aluminum arsenide, point defect Ni(i), neutral charge state, defect density 1×10²⁰ cm⁻³; r²SCAN + T-matrix and Boltzmann transport (remark: this method missed its lab check); kL (T = 300 K, boundary scattering length 20 nm) 6.91 W/mK; kL (T = 300 K, boundary scattering length 100 nm) 13.9 W/mK; kL (T = 300 K, boundary scattering length 1000 nm) 24.2 W/mK
germanium, point defect Y(Ge), net charge -1, off-centre Y in the optimised geometry; r2SCAN (remark: rough, as an atom is too loosely held to be harmonic); on-site IFC of Y (softest axis) 4.2 eV/Å²; on-site IFC of Y (intermediate axis) 4.2 eV/Å²; maximum principal value of the onsite force-constant tensor Φii of the yttrium atom 10.2 eV/Å²
interstitial O2 in a-Ga2O3, void-adjacent site whose q = 0 configuration is triplet O2 with neither O metal-bound; DD-PBE0 (remark: a learned potential made the glass; not checked against measurements, and a related check on crystals missed; one site in one model); effective electron correlation energy (U) -0.01 eV
β-Si3N4(0001) with 6.0 NH2 and 6.0 NH per nm², band of the bend of NH bonded to two Si (the lower in wavenumber of 2 such; one mode per cell) at the reacting site before the step N-H* + SiMe2(NMe2)2 → N-SiMe(NMe2)2* + CH4, 1.5 nm² cell; r²SCAN+rVV10 (remark: such values missed their lab check in r2SCAN+rVV10; less sure, as it couples to atoms that were held); harmonic vibrational frequency 772 cm⁻¹
clean p(2×2)-reconstructed Si(100) surface with asymmetric (buckled) dimers after uptake of 5.1 HF/nm², removal of one surface atom as SiF2(g), 1.18 nm² slab cell; RPBE//r²SCAN+rVV10 (remark: not checked against measurements; a rebuilt layer, which a real surface needn't reach; an upper bound); E_removal (easiest site found, any ligands from the surface) 1.98 eV
Mg-doped monoclinic Hf0.5Zr0.5O2 (P21/c) with Mg on 3.12% of cation sites and charge-compensating vacancies on 1.56% of O sites, in-plane cell vectors of the polar phase's (001) plane scaled by -1% biaxial strain, own orientation of lowest energy, one special quasi-random Zr16Hf15MgO63 cell; PBEsol (remark: not checked against measurements); shortest edge length of the pseudo-cubic unit cell 4.983 Å; intermediate pseudocubic lattice constant 5.181 Å; largest pseudocubic lattice parameter 5.319 Å
hydroxylated m-ZrO2(-111) with 4.5 bridging OH/nm², H2 adsorbed on a full inhibitor layer of acetic acid (bound by AcOH + OH* → C2H3O2* + H2O; 4.5 per nm²), in-plane cell area 1.33 nm²; r²SCAN+rVV10; minimum interatomic distance between H of the adsorbed molecule and Zr of the substrate surface 2.54 Å; Bader charge of the adsorbate 0.01 e
melt-quenched amorphous InGaZnO4 (quench rate 270 K/ps), Ga atom (bonded to 4 O; 3.26 Å from the defect) at an O vacancy holding one H (charge -1; as H on metal; the missing O was bonded to 1 In, 1 Ga and 1 Zn; nearest metals Zn at 1.5 Å, Ga at 2.0 Å, In at 2.8 Å, In at 3.2 Å and Ga at 3.3 Å); HSE06 on r²SCAN geometries (remark: such values missed their lab check; a learned potential made the glass; it may ionize in a larger cell; metals trap two of the electrons, and in HSE06 such forms are almost never as stable as charge +1; the sign means little, as η is near 1); ⁷¹Ga quadrupolar coupling constant C_Q 9.8 MHz
aqueous oxidation of the Si-Si bond of Si(SiH3)(OH)2-SiH3 (a cluster model of silicon) by H2O2 with F⁻, 1 mol dm⁻³ preassociated etchant, 3 further water molecules treated explicitly, oxidation in more than one elementary step; r²SCAN-D4/SMD//B3LYP-D4 (remark: this method missed its lab check; the change with temperature is unreliable); log10 of the Eyring rate constant per bond (s⁻¹) at 80 °C and 1 M preassociated etchant 4.8
fragmentation of adsorbed CHOH into CH and OH adspecies on Al-terminated Al3Ti(110); r²SCAN+rVV10//rev-vdW-DF2 (remark: the same calculation in rev-vdW-DF2 missed its lab check); Ea from the adsorbed reactant 0.03 eV
reaction Ru(tmm)* + O* → Ru(CH2C(CH)CH2)* + OH* on Ru(10-15), tmm: trimethylenemethane; RPBE//rev-vdW-DF2; reaction barrier referenced to the separately adsorbed reactants 1.99 eV
amorphous Ga-Zn-O with Ga:Zn = 5:1, O atom (neighbours Ga at 1.82 Å (which has 4 O), Ga at 1.85 Å (4 O), Ga at 1.95 Å (5 O)), quenched structure 1, no defects; r²SCAN ΔSCF (remark: not checked against measurements; a learned potential made the glass); oxygen 1s core-level binding energy minus its mean value in the film without defects 0.68 eV
a-SiO2 slab with 4.1 surface OH per nm², tricarbonyl(1,3-cyclohexadiene)ruthenium adsorbed on a full inhibitor layer of bis(dimethylamino)dimethylsilane (bound by SiMe2(NMe2)2 + H* → SiC4H12N* + C2H7N; 2.1 per nm²), less one molecule per cell,, lateral cell area 1.45 nm², under 10 Pa of gas; transition-state theory on ωB97M-V//r²SCAN+rVV10 (remark: not checked against measurements; one patch of a glass that a learned potential made; the reference layer relaxed to a lower form; the slab has a lower form; with estimated vibrations); common logarithm of the fraction of sites occupied by the intact molecule at equilibrium at 250 °C, disregarding reactions -7.5
single Ga atom on free-standing monolayer 1H-WS2 with a V_WS3 vacancy complex (one W and three neighbouring S, cut from the upper face), at its adsorption site for approach from above, sheet supercell of 77 atoms; HSE06+rVV10 on r²SCAN+rVV10 geometries; energy of the highest occupied state referenced to the atom-side vacuum level -5.45 eV; absolute LUMO level on the vacuum scale, atom side -4.69 eV
vanadium disilicide (P6_222, hexagonal), Si–vacancy pair on the V sublattice; RPBE + transition-state theory with r²SCAN vibrations (remark: the same calculation in r2SCAN missed its lab check on diffusion in compounds; a lower path may exist; uses lower magnetic states in which it wasn't relaxed); lg D of the defect itself, ⊥ c, 300 °C, D in cm² s⁻¹ -37.5
hafnium oxide (Pca2_1, orthorhombic), point defect P(Hf); r2SCAN; dNN(P–O) at q = +1 1.55 Å; Δr(P) from the lattice site, q = +1 0.75 Å; dNN(P–O) at q = -1 1.65 Å; Δr(P) from the lattice site, q = -1 0.58 Å